First-principles data

crystal, theory, remark, decadic logarithm of the forward rate coefficient in s⁻¹ at 200 °C, decadic logarithm of the forward rate coefficient in s⁻¹ at 300 °C, decadic logarithm of the forward rate coefficient in s⁻¹ at 400 °C, "log10 of the reverse rate coefficient in s⁻¹ per surface site at 300 °C, for unit coverages of the reacting species"
dissociation step *CH₃NH → *CH₃ + *NH on the (101̄5) facet of Ru, harmonic transition-state theory on optB88-vdW//rev-vdW-DF2, the same calculation in rev-vdW-DF2 missed its lab check on barriers, -2.4, 0.4, 2.4, -3.9
elementary step Ti(C₂H₅)F₃* → Ti(C₂H₄)F₃* + H* on the Al-terminated (110) surface of γ-TiAl, harmonic transition-state theory on rev-vdW-DF2, "this method missed its lab check on barriers; the barrier may be too low, as DFT didn't follow the whole path", 6.3, 7.5, 8.4, 8.3